DFT-HSE06 gives WPt5 (P-62m) (ε_[1-100] = +3%, uniaxial) a density of states within about 0.2 eV of the Fermi level of 0.780 states/eV per atom, an energy relative to the unstrained cell of 9.062 meV/atom and a uniaxial stress, positive in tension of 5.718 GPa.
DFT (LDA) predicts that MgZr4Cu (P4/mmm) has a density of states within about 0.2 eV of the Fermi level of 0.718 states/eV per atom.